Computed values

compound, case, functional, remark, result
H at an interstitial site in amorphous In-Zn oxide (In:Zn = 1:5 at. ratio), "sample #3, 150 atoms", HSE06 (relaxed in HSE06) + transition-state theory with r2SCAN prefactors, "a learned potential made the glass; the activation energy is too high, to judge by measurements", "log10 of the defect's diffusivity in cm²/s (charge +1, at 100 °C) -16.7; log10 of the defect's diffusivity in cm²/s (charge +1, at 200 °C) -13.3; log10 of the defect's diffusivity in cm²/s (charge +1, at 300 °C) -11.2; log10 of the defect's diffusivity in cm²/s (charge +1, at 400 °C) -9.8"
interstitial H in amorphous In-Zn oxide (In:Zn = 1:1), 162-atom sample no. 7, DD-PBE0 + transition-state theory with r2SCAN prefactors, "a learned potential made the glass; the activation energy is too high, to judge by measurements", "log10 of the defect's diffusivity in cm²/s (charge +1, at 100 °C) -16.9; log10 of the defect's diffusivity in cm²/s (charge +1, at 200 °C) -13.6; log10 of the defect's diffusivity in cm²/s (charge +1, at 300 °C) -11.5; log10 of the defect's diffusivity in cm²/s (charge +1, at 400 °C) -10.0"
missing oxygen atom in a low-density amorphous InGaZnO₄ network of 5.53 g/cm³, average of all samples, HISS + transition-state theory with r2SCAN prefactors, a learned potential made the glass; not checked against measurements, "log10 of the defect's diffusivity in cm²/s (at 100 °C, Fermi level at the conduction band minimum, with trapping at charge 0) -29.5; log10 of the defect's diffusivity in cm²/s (at 200 °C, Fermi level at the conduction band minimum, with trapping at charge 0) -23.2; log10 of the defect's diffusivity in cm²/s (at 300 °C, Fermi level at the conduction band minimum, with trapping at charge 0) -19.2; log10 of the defect's diffusivity in cm²/s (at 400 °C, Fermi level at the conduction band minimum, with trapping at charge 0) -16.3"
hydrogen interstitial defect in amorphous In-Ga-Zn oxide of metal composition In:Ga:Zn = 1:3:6, average of all samples, HSE06 (relaxed in HSE06) + transition-state theory with r2SCAN prefactors, "a learned potential made the glass; the activation energy is too high, to judge by measurements", "log10 of the defect's diffusivity in cm²/s (charge +1, at 100 °C) -16.7; log10 of the defect's diffusivity in cm²/s (charge +1, at 200 °C) -13.4; log10 of the defect's diffusivity in cm²/s (charge +1, at 300 °C) -11.3; log10 of the defect's diffusivity in cm²/s (charge +1, at 400 °C) -9.9"
interstitial H in amorphous Ga-Zn oxide (Ga:Zn = 5:1), 174-atom sample no. 6, DD-PBE0 + transition-state theory with r2SCAN prefactors, "a learned potential made the glass; the activation energy is too high, to judge by measurements", "log10 of the defect's diffusivity in cm²/s (charge +1, at 100 °C) -26.4; log10 of the defect's diffusivity in cm²/s (charge +1, at 200 °C) -20.8; log10 of the defect's diffusivity in cm²/s (charge +1, at 300 °C) -17.2; log10 of the defect's diffusivity in cm²/s (charge +1, at 400 °C) -14.6"
vacant O site in amorphous In–Ga oxide (In:Ga = 1:5), "sample #5, 180 atoms", HSE06 (relaxed in HSE06) + transition-state theory with r2SCAN prefactors, a learned potential made the glass; not checked against measurements, "log10 of the defect's diffusivity in cm²/s (at 100 °C, Fermi level at the conduction band minimum, with trapping at charge 0) -27.5; log10 of the defect's diffusivity in cm²/s (at 200 °C, Fermi level at the conduction band minimum, with trapping at charge 0) -21.7; log10 of the defect's diffusivity in cm²/s (at 300 °C, Fermi level at the conduction band minimum, with trapping at charge 0) -17.9; log10 of the defect's diffusivity in cm²/s (at 400 °C, Fermi level at the conduction band minimum, with trapping at charge 0) -15.3"
H at an interstitial site in amorphous Ga-Zn oxide (Ga:Zn = 1:5 at. ratio), average of all samples, DD-PBE0 + transition-state theory with r2SCAN prefactors, "a learned potential made the glass; the activation energy is too high, to judge by measurements", "log10 of the defect's diffusivity in cm²/s (at 100 °C, Fermi level at the conduction band minimum, with trapping at charge -1) -19.6; log10 of the defect's diffusivity in cm²/s (at 200 °C, Fermi level at the conduction band minimum, with trapping at charge -1) -15.7; log10 of the defect's diffusivity in cm²/s (at 300 °C, Fermi level at the conduction band minimum, with trapping at charge -1) -13.1; log10 of the defect's diffusivity in cm²/s (at 400 °C, Fermi level at the conduction band minimum, with trapping at charge -1) -11.4"
hydrogen interstitial (H_i) in amorphous In₂O₃, "sample #2, 180 atoms", r2SCAN + transition-state theory, "a learned potential made the glass; the activation energy is too high, to judge by measurements", "log10 of the defect's diffusivity in cm²/s (charge +1, at 100 °C) -17.7; log10 of the defect's diffusivity in cm²/s (charge +1, at 200 °C) -14.2; log10 of the defect's diffusivity in cm²/s (charge +1, at 300 °C) -12.0; log10 of the defect's diffusivity in cm²/s (charge +1, at 400 °C) -10.5"
vacant O site in amorphous Ga–Zn oxide (Ga:Zn = 1:2), "sample #3, 156 atoms", r2SCAN + transition-state theory, a learned potential made the glass; not checked against measurements; corrected for the glass's own relaxation, "log10 of the defect's diffusivity in cm²/s (at 100 °C, Fermi level at the conduction band minimum, with trapping at charge 0) -20.8; log10 of the defect's diffusivity in cm²/s (at 200 °C, Fermi level at the conduction band minimum, with trapping at charge 0) -16.6; log10 of the defect's diffusivity in cm²/s (at 300 °C, Fermi level at the conduction band minimum, with trapping at charge 0) -13.9; log10 of the defect's diffusivity in cm²/s (at 400 °C, Fermi level at the conduction band minimum, with trapping at charge 0) -12.0"
an O vacancy in amorphous In-Zn oxide (In:Zn = 1:2), 156-atom sample no. 2, HISS + transition-state theory with r2SCAN prefactors, a learned potential made the glass; not checked against measurements; corrected for the glass's own relaxation, "log10 of the defect's diffusivity in cm²/s (charge +2, at 100 °C) -16.5; log10 of the defect's diffusivity in cm²/s (charge +2, at 200 °C) -13.1; log10 of the defect's diffusivity in cm²/s (charge +2, at 300 °C) -11.0; log10 of the defect's diffusivity in cm²/s (charge +2, at 400 °C) -9.4"
vacant O site in amorphous In–Ga oxide (In:Ga = 2:1), average of all samples, HSE06 + transition-state theory with r2SCAN prefactors, a learned potential made the glass; not checked against measurements, "log10 of the defect's diffusivity in cm²/s (charge +2, at 100 °C) -18.8; log10 of the defect's diffusivity in cm²/s (charge +2, at 200 °C) -15.0; log10 of the defect's diffusivity in cm²/s (charge +2, at 300 °C) -12.6; log10 of the defect's diffusivity in cm²/s (charge +2, at 400 °C) -10.9"
oxygen vacancy in amorphous In–Ga–Zn–O (In:Ga:Zn = 4:2:3), "sample #3, 168 atoms", HISS + transition-state theory with r2SCAN prefactors, a learned potential made the glass; not checked against measurements; corrected for the glass's own relaxation, "log10 of the defect's diffusivity in cm²/s (charge +2, at 100 °C) -24.8; log10 of the defect's diffusivity in cm²/s (charge +2, at 200 °C) -19.7; log10 of the defect's diffusivity in cm²/s (charge +2, at 300 °C) -16.4; log10 of the defect's diffusivity in cm²/s (charge +2, at 400 °C) -14.1"
oxygen vacancy in amorphous In–Ga–Zn–O (In:Ga:Zn = 2:3:1), "sample #4, 174 atoms", HSE06 (relaxed in HSE06) + transition-state theory with r2SCAN prefactors, a learned potential made the glass; not checked against measurements; corrected for the glass's own relaxation, "log10 of the defect's diffusivity in cm²/s (charge +2, at 100 °C) -17.0; log10 of the defect's diffusivity in cm²/s (charge +2, at 200 °C) -13.6; log10 of the defect's diffusivity in cm²/s (charge +2, at 300 °C) -11.3; log10 of the defect's diffusivity in cm²/s (charge +2, at 400 °C) -9.7"
H at an interstitial site in amorphous In-Ga oxide (In:Ga = 3:1 at. ratio), average of all samples, HSE06 + transition-state theory with r2SCAN prefactors, "a learned potential made the glass; the activation energy is too high, to judge by measurements", "log10 of the defect's diffusivity in cm²/s (charge +1, at 100 °C) -18.1; log10 of the defect's diffusivity in cm²/s (charge +1, at 200 °C) -14.6; log10 of the defect's diffusivity in cm²/s (charge +1, at 300 °C) -12.3; log10 of the defect's diffusivity in cm²/s (charge +1, at 400 °C) -10.8"
oxygen vacancy in amorphous In–Ga–Zn–O (In:Ga:Zn = 2:1:2), "sample #4, 161 atoms", DD-PBE0 + transition-state theory with r2SCAN prefactors, a learned potential made the glass; not checked against measurements; corrected for the glass's own relaxation, "log10 of the defect's diffusivity in cm²/s (at 100 °C, Fermi level at the conduction band minimum, with trapping at charge 0) -23.8; log10 of the defect's diffusivity in cm²/s (at 200 °C, Fermi level at the conduction band minimum, with trapping at charge 0) -18.9; log10 of the defect's diffusivity in cm²/s (at 300 °C, Fermi level at the conduction band minimum, with trapping at charge 0) -15.7; log10 of the defect's diffusivity in cm²/s (at 400 °C, Fermi level at the conduction band minimum, with trapping at charge 0) -13.5"
hydrogen interstitial defect in amorphous In-Ga-Zn oxide of metal composition In:Ga:Zn = 3:1:1, "sample #4, 168 atoms", r2SCAN + transition-state theory, "a learned potential made the glass; the activation energy is too high, to judge by measurements", "log10 of the defect's diffusivity in cm²/s (charge +1, at 100 °C) -18.5; log10 of the defect's diffusivity in cm²/s (charge +1, at 200 °C) -15.1; log10 of the defect's diffusivity in cm²/s (charge +1, at 300 °C) -12.8; log10 of the defect's diffusivity in cm²/s (charge +1, at 400 °C) -11.2"
interstitial H in amorphous In-Ga-Zn oxide (In:Ga:Zn = 2:1:3), 162-atom sample no. 4, HSE06 (relaxed in HSE06) + transition-state theory with r2SCAN prefactors, "a learned potential made the glass; the activation energy is too high, to judge by measurements", "log10 of the defect's diffusivity in cm²/s (charge +1, at 100 °C) -18.0; log10 of the defect's diffusivity in cm²/s (charge +1, at 200 °C) -14.5; log10 of the defect's diffusivity in cm²/s (charge +1, at 300 °C) -12.2; log10 of the defect's diffusivity in cm²/s (charge +1, at 400 °C) -10.6"
an O vacancy in amorphous In-Ga oxide (In:Ga = 1:2), 180-atom sample no. 8, HSE06 (relaxed in HSE06) + transition-state theory with r2SCAN prefactors, a learned potential made the glass; not checked against measurements; corrected for the glass's own relaxation; a lower path may be missing, "log10 of the defect's diffusivity in cm²/s (at 100 °C, Fermi level at the conduction band minimum, with trapping at charge 0) -28.0; log10 of the defect's diffusivity in cm²/s (at 200 °C, Fermi level at the conduction band minimum, with trapping at charge 0) -22.1; log10 of the defect's diffusivity in cm²/s (at 300 °C, Fermi level at the conduction band minimum, with trapping at charge 0) -18.2; log10 of the defect's diffusivity in cm²/s (at 400 °C, Fermi level at the conduction band minimum, with trapping at charge 0) -15.5"
an O vacancy in amorphous In-Ga-Zn oxide (In:Ga:Zn = 2:1:1), 171-atom sample no. 7, DD-PBE0 + transition-state theory with r2SCAN prefactors, a learned potential made the glass; not checked against measurements; corrected for the glass's own relaxation, "log10 of the defect's diffusivity in cm²/s (at 100 °C, Fermi level at the conduction band minimum, with trapping at charge 0) -20.5; log10 of the defect's diffusivity in cm²/s (at 200 °C, Fermi level at the conduction band minimum, with trapping at charge 0) -16.3; log10 of the defect's diffusivity in cm²/s (at 300 °C, Fermi level at the conduction band minimum, with trapping at charge 0) -13.6; log10 of the defect's diffusivity in cm²/s (at 400 °C, Fermi level at the conduction band minimum, with trapping at charge 0) -11.8"
interstitial H in amorphous Ga2O3, 180-atom sample no. 4, DD-PBE0 + transition-state theory with r2SCAN prefactors, "a learned potential made the glass; the activation energy is too high, to judge by measurements", "log10 of the defect's diffusivity in cm²/s (charge +1, at 100 °C) -18.0; log10 of the defect's diffusivity in cm²/s (charge +1, at 200 °C) -14.6; log10 of the defect's diffusivity in cm²/s (charge +1, at 300 °C) -12.3; log10 of the defect's diffusivity in cm²/s (charge +1, at 400 °C) -10.8"
interstitial H in amorphous In-Ga-Zn oxide (In:Ga:Zn = 1:2:1), 171-atom sample no. 5, HSE06 (relaxed in HSE06) + transition-state theory with r2SCAN prefactors, "a learned potential made the glass; the activation energy is too high, to judge by measurements; the highest saddle's energy is only estimated", "log10 of the defect's diffusivity in cm²/s (at 100 °C, Fermi level at the conduction band minimum, with trapping at charge -1) -16.8; log10 of the defect's diffusivity in cm²/s (at 200 °C, Fermi level at the conduction band minimum, with trapping at charge -1) -13.6; log10 of the defect's diffusivity in cm²/s (at 300 °C, Fermi level at the conduction band minimum, with trapping at charge -1) -11.5; log10 of the defect's diffusivity in cm²/s (at 400 °C, Fermi level at the conduction band minimum, with trapping at charge -1) -10.1"
hydrogen interstitial defect in amorphous In-Ga-Zn oxide of metal composition In:Ga:Zn = 1:3:2, "sample #8, 168 atoms", HSE06 (relaxed in HSE06) + transition-state theory with r2SCAN prefactors, "a learned potential made the glass; the activation energy is too high, to judge by measurements", "log10 of the defect's diffusivity in cm²/s (at 100 °C, Fermi level at the conduction band minimum, with trapping at charge -1) -17.7; log10 of the defect's diffusivity in cm²/s (at 200 °C, Fermi level at the conduction band minimum, with trapping at charge -1) -14.3; log10 of the defect's diffusivity in cm²/s (at 300 °C, Fermi level at the conduction band minimum, with trapping at charge -1) -12.0; log10 of the defect's diffusivity in cm²/s (at 400 °C, Fermi level at the conduction band minimum, with trapping at charge -1) -10.5"
oxygen vacancy in amorphous In–Ga–Zn–O (In:Ga:Zn = 1:1:4), "sample #1, 156 atoms", HSE06 (relaxed in HSE06) + transition-state theory with r2SCAN prefactors, a learned potential made the glass; not checked against measurements; the highest saddle's energy is only estimated, "log10 of the defect's diffusivity in cm²/s (charge +2, at 100 °C) -24.2; log10 of the defect's diffusivity in cm²/s (charge +2, at 200 °C) -19.4; log10 of the defect's diffusivity in cm²/s (charge +2, at 300 °C) -16.3; log10 of the defect's diffusivity in cm²/s (charge +2, at 400 °C) -14.1"
hydrogen interstitial defect in amorphous In-Ga-Zn oxide of metal composition In:Ga:Zn = 5:1:6, average of all samples, HSE06 + transition-state theory with r2SCAN prefactors, "a learned potential made the glass; the activation energy is too high, to judge by measurements", "log10 of the defect's diffusivity in cm²/s (charge +1, at 100 °C) -15.9; log10 of the defect's diffusivity in cm²/s (charge +1, at 200 °C) -12.8; log10 of the defect's diffusivity in cm²/s (charge +1, at 300 °C) -10.9; log10 of the defect's diffusivity in cm²/s (charge +1, at 400 °C) -9.5"